4H-SiC, hydrogen interstitial neighboring a vacant silicon site, 4H polytype, charge -1, spin 1, on the hexagonal site of Si, about C3v symmetry, nucleus: Si with 4 C at 1.88 to 1.89 Å, 4.65 Å from the atom with the most spin, mean of 3 alike; DD-PBE0 on HSE06 geometries (remark: the isotropic part lacks core polarization); isotropic ²⁹Si hyperfine coupling a: -1.44 MHz; axial ²⁹Si hyperfine coupling b (A∥ = a + 2b): -0.31 MHz